1. fluorinated m-HfO2(-111) at a coverage of 18.3 F atoms nm⁻², C atom (bonded to 2 C and 2 Co) of intact adsorbed dicobalt hexacarbonyl tert-butylacetylene, adsorbate coverage of 0.76 per nm²: r2SCAN ΔSCF on r2SCAN+rVV10 geometries (remark: its lab check passed, but had no case like this; the surface is metastable, as it has a lower form; a bond of the surface opens; less sure, as electrons probably drifted into a level that the hole pulls down) BE(C 1s) relative to E_vac of the surface prior to adsorption (single-line experimental calibration) 290.47 eV